Calculated properties

With r²SCAN+rVV10, we obtain for a C atom (in a molecule with no bond to the surface; bonded to 2 H, C and Al; one of 3 alike) of intact adsorbed AlEt3 on Ru(0001)-(1×1)-H with H in all fcc hollows (coverage 0.99 per nm²) a bonded C–H distance of 1.10 Å, an internuclear distance of the carbon-carbon bond of 1.53 Å, a bonded C–Al distance of 1.97 Å and a Δz above the uppermost heavy atom of the adsorbate-free surface of 3.8 Å. With HSE06 ΔSCF, we obtain for a Si atom (bonded to 4 O at 1.60 to 1.62 Å; bonded to the added O; 0.3 Å into the Si from the interface) at interstitial O (charge 0; 0.1 Å into the Si from the interface) in a stack of SiO₂/Si(001) (biaxial strain: 1.5%, compressive) (remark: atoms' shifts narrowly missed their lab check; one small model of the interface; the frozen core made Si's shifts 12% too large in test molecules) a Si 2p binding energy shift with respect to the average in the interior of defect-free silicon of 3.16 eV. With PBEsol, we obtain for the band of the O-H stretch of OH bonded to Hf (one mode per cell) at the reacting site before the step O-H* + ZnEt2 → O-ZnEt* + C2H6 on hydroxylated (1̄11)-oriented monoclinic HfO₂ surface with 2.3 × 10¹⁴ terminal and 2.3 × 10¹⁴ bridging OH per cm² (1.3 nm² cell) (remark: not checked against measurements) a surface-normal component of the infrared intensity per cell of 10 km/mol. With r²SCAN + one-dimensional multiphonon theory with HSE06 coupling, we obtain for a Zn–F defect pair (Zn_{Si}–Fᵢ) in diamond cubic elemental silicon (Fd3̄m) (net spin 1 μB at charge 0 and 0 μB at charge -1) (remark: the carrier changes its orbital on the way; from an extrapolated curve; other routes probably dominate; such values missed their lab check badly, and real capture can be far faster) a direct MPE electron capture cross section at room temperature (initial charge 0) of 5.3e-18 cm². With rev-vdW-DF2, we obtain for bond scission SiCl₄* → SiCl₃* + Cl* on the δ-Ni₂Si(100) slab (b < a < c) terminated in Ni and precovered with 22.9 Ni per nm² (1.05 nm² cell) (remark: this method missed its lab check on clean surfaces' barriers; the saddle is mainly another motion than the bond's breaking; the clean surface's value is doubtful; further bonds break past the saddle) a TS energy shift, covered minus clean surface, gas-referenced of -0.29 eV. With DD-PBE0 on HSE06 geometries, we obtain for Ni on Si's site in Si2N2O (Cmc21) (charge -2, spin 1, about C1 symmetry, nucleus: Si with 1 O at 1.65 Å and 3 N at 1.65 to 1.76 Å, 2.99 Å from the atom with the most spin) an integrated spin magnetization in the atom's Voronoi volume of 0.005 electrons. Calculations on a Sb-for-Cd substitution (Sb_{Cd}) in zincblende cadmium(II) telluride (F4̄3m) (net spin 0 μB at charge +1 and 1 μB at charge 0) with DD-r²SCAN (remark: one vibration describes it poorly; such values missed their lab check) yield a Huang–Rhys factor S for relaxation in charge state +1 from the geometry of charge state 0 of 87, an effective phonon energy ħΩ in charge state +1, along the +1/0 configuration coordinate of 9 meV, an effective phonon energy ħΩ in charge state 0, along the +1/0 configuration coordinate of 6 meV and a PL band width W(0 K) for hole capture by the 0 state of 0.13 eV. Calculations on an unsupported (111) nanosheet comprising 6 cationic layers of orthorhombic Pca21-Hf₀.₅Zr₀.₅O₂ (polar axis c, Hf and Zr in alternate planes, with 1 × (OH⁻ added on the positive face and H⁺ added on the negative face), doped with 1 Sr for Hf and 1 O vacancy per 45 Å² cell, dopants in the middle layers) with r²SCAN on r²SCAN+rVV10 geometries (remark: not checked against measurements; the doped film is only metastable; includes a rearrangement of a face; sensitive to the arrangement of H; its sign can depend on which middle layer the dopants took) yield a vacuum-level offset of the doped film minus that of the undoped film (positively polarized surface relative to negatively polarized surface) of 1.06 eV. With PBEsol, we obtain for grain-boundary diffusion of Br along the Σ11 (113)[11̄0] symmetric tilt boundary of fcc Rh (remark: the same calculation in r2SCAN missed its lab check) an energy of Br in the substitutional position above its ground-state configuration there of 0.00 eV, a relative stability of the Br_Rh–V_Rh pair (energy above the most stable Br state there) of 0.68 eV and an excess energy of interstitial or interstitialcy Br over the most favorable Br state there of 2.81 eV. With TASK, we obtain for C_O accompanied by added H near the interface of an a-SiO₂ layer on a-InGaZnO₄ (model #2) (1.9 Å into the amorphous InGaZnO4 from interface 1) (remark: one site in one model; one charge is only metastable; the passivant doesn't stay bonded at the defect; includes a wider rearrangement of the stack; an unsure charge correction; its depth differs with its charge; the same calculation in HSE06 missed its lab check) a defect level (+5/+4) above EV of a-InGaZnO₄ of 3.91 eV. Calculations on the reaction NH3(g) + H* → NH2* + H2(g) (exchange with a surface group; the two bonds swap partners) at a surface Si atom on H-covered 3C-SiC(001)-2×1 (1.52 nm² cell) with transition-state theory on HSE06-D3(BJ)//r²SCAN+rVV10 (remark: not checked against measurements) yield a log10(rate/s⁻¹) per free site from the gas at 1 Torr, 1100 °C of -2.7, a log10(rate/s⁻¹) per free site from the gas at 1 Torr, 1350 °C of -1.9 and a log10(rate/s⁻¹) per free site from the gas at 1 Torr, 1600 °C of -1.3. Calculations on a single substitutional S impurity in the surface plane of Mo(111) with BEEF-vdW on rescaled rev-vdW-DF2 geometries (remark: the same calculation in rev-vdW-DF2 missed its lab check on pure metals) yield a substitution energy of S for Mo (S referenced to gas-phase H₂S minus H₂, Mo to solid Mo) of -2.06 eV and a segregation energy ΔE_seg referenced to a like site 5.2 Å beneath the surface (negative values favour this site) of -3.70 eV. Calculations on a Mg–N defect pair (Mg_{Al}–N_{O}) in alpha-aluminum(III) oxide (R3̄c) (charge 0, spin 1, about C1 symmetry, nucleus: Al with 5 O at 1.80 to 1.94 Å and 1 N at 2.25 Å, 2.25 Å from the atom with the most spin) with r²SCAN on HSE06 geometries yield a ²⁷Al nuclear quadrupole coupling constant (NQCC) of 3.91 MHz and an integrated spin magnetization in the atom's Voronoi volume of 0.013 electrons. With r²SCAN ΔSCF, we obtain for amorphous 5:1:3 indium-gallium-zinc oxide (defect-free, quenched sample 5) (remark: such values missed their lab check; a learned potential made the glass) a change in mean BE(O 1s) − mean BE(In 3d) vs. crystalline In₂O₃ of 0.03 eV, a shift in mean XPS binding energy difference (O 1s − Ga 2p), referenced to crystalline β-phase Ga₂O₃ of -0.32 eV and a change in mean BE(O 1s) − mean BE(Zn 2p) vs. crystalline ZnO of -0.40 eV. With LAK on r²SCAN geometries, we obtain for an O atom (bonded to 4 Zn; 3.17 Å from the defect) at interstitial H (charge -1; as H on metal; nearest metals Zn at 1.7 Å, Zn at 1.8 Å, Zn at 2.9 Å, Zn at 3.0 Å and Ga at 3.1 Å) in amorphous Ga-Zn oxide (Ga:Zn = 1:5) (remark: such values missed their lab check; a learned potential made the glass; usually not the lowest form at this charge) a ¹⁷O quadrupolar coupling constant C_Q of 2.37 MHz. With r²SCAN-D4//ωB97X-D3(BJ), we obtain for the gas-phase ion-pair formation e⁻ + WF5(SMe) → WF5⁻ + SMe⁺ (rearranged) + e⁻ (remark: not checked against measurements) a 0 K thermochemical limit for the reaction of 8.51 eV. Calculations on randomly placed interstitial C atoms in cobalt monosilicide (P2₁3) (12.0 per 100 lattice sites, begun with parallel moments) with LDA on PBEsol geometries (remark: the interstitials may not be on their most stable site; the lattice partly rebuilt itself on relaxing; a cell changed shape, which a film might not allow; not fully relaxed) yield a mean absolute value of the on-site magnetic moments mi of 0.00 Bohr magnetons and a largest local magnetic moment magnitude of 0.02 Bohr magnetons. Calculations on the aqueous oxidation of the Si-H bond of Si-H at a corner of a ten-atom cage cut from silicon and capped with H, as on a (111) face (a cluster model of silicon) by H2O2 with NH3 (3 further explicit waters, etchant at 1 mol/L, its parts already together, multistep oxidation) with r²SCAN-D4/SMD//B3LYP-D4 (remark: this method missed its lab check; the change with temperature is unreliable) yield a log10 of the Eyring rate constant per bond (s⁻¹) at 80 °C and 1 M preassociated etchant of 1.5. With DD-PBE0, we obtain for interstitial O in a non-crystalline In-Ga-Zn mixed oxide (In:Ga:Zn = 2:1:3 by moles of metal) (at a site where it rests at charge 0 as a peroxide ion, with O bonded to Zn at 1.98 Å, Zn at 2.06 Å, Zn at 2.07 Å, and O bonded to Zn at 1.92 Å, In at 2.20 Å) (remark: a learned potential made the glass; not checked against measurements, and a related check on crystals missed; one site in one model) a (0/2-) level's depth below the conduction band minimum of 1.14 eV and a (0/2-) level relative to the valence band maximum of 1.88 eV. Calculations on a B–vacancy defect pair (B_{Ga}–v_{As}) in zincblende gallium monoarsenide (F4̄3m) (net spin 0 μB at charge +3 and 1 μB at charge +2) with DD-r²SCAN (remark: one charge is never the lowest (negative U)) yield a (3+/2+) level relative to the valence band maximum of 0.28 eV and a (3+/2+) level's depth below the conduction band minimum of 1.07 eV. Calculations on a C atom (bonded to H, 2 C and Ru; one of 5 alike) of adsorbed RuCp2 (with a ligand detached from its metal) on bare AlN(10-10) (coverage 1.08 per nm²) with PBEsol ΔSCF on r²SCAN+rVV10 geometries (remark: not checked against measurements; partly dissociated, with a bond stretched by over 18%) yield a core-level C 1s binding-energy shift (relative to C bonded to H, 2 C and Ru in gaseous RuCp2) of 0.55 eV. Calculations on the aqueous GeH(OH)₂-SiH₃ + NH₂O⁻ reaction (Ge–Si cleavage, SiGe cluster model) (3 further explicit waters, etchant at 1 mol/L, associative path) with ωB97M-V/SMD//B3LYP-D4 (remark: this method missed its lab check; ωB97M-V's barriers for Ge and SiGe are far above those from measured etch rates) yield a gas-phase electronic contribution to ΔG‡ at 25 °C of -60.7 kJ mol⁻¹, an implicit solvation contribution to the free energy barrier at 25 °C of 81.9 kJ mol⁻¹, a ZPE contribution to ΔG‡ at 25 °C of 9.5 kJ mol⁻¹, a thermal enthalpy term in the activation free energy at 25 °C of -0.7 kJ mol⁻¹ and an activation entropy term −TΔS‡ at 25 °C of 54.4 kJ mol⁻¹. With r²SCAN+rVV10, we obtain for the ligand transfer F* + SOCl2 → Cl* + SOFCl, which hands Cl to a top La atom (originally bonded to 9 F) on LaF₃(0001) (1.33 nm² cell) (remark: this method missed its lab check on barriers; a lower path may exist) an E(TS) − E(adsorbed state) of 1.64 eV, a transition-state energy vs. reactants at infinite separation of 0.88 eV, a barrier for the reverse step, starting from the adsorbed products of 1.58 eV and an effective barrier including desorption, defined as the largest rise from any state to a later state of 1.64 eV. Calculations on a W–O defect pair (W_{Hf}–Oᵢ) in hafnium zirconate (Pc) (polar orthorhombic phase, Hf and Zr in alternate (001) planes, charge -1, spin 1/2, about C1 symmetry, nucleus: O with 1 W at 1.99 Å, 1 Hf at 2.11 Å and 1 Zr at 2.16 Å, part of the defect, 1.99 Å from the atom with the most spin) with DD-PBE0 on HSE06 geometries yield an isotropic ¹⁷O hyperfine constant A_iso of -5.33 MHz, an anisotropic ¹⁷O hyperfine coupling constant b (A∥ = a + 2b) of -8.33 MHz, a ¹⁷O quadrupolar coupling constant CQ of -3.60 MHz and an integrated spin magnetization in the atom's Voronoi volume of 0.053 electrons.